DFT results

Cu at the Σ5 (310)[001] symmetric tilt grain boundary in bcc Mo, 1.27 solute atoms per nm²
functional: RPBE
remark: the same calculation in r2SCAN missed its lab check
segregation energy from its most stable site in bulk Mo (negative if bound) (most stable site): -0.47 eV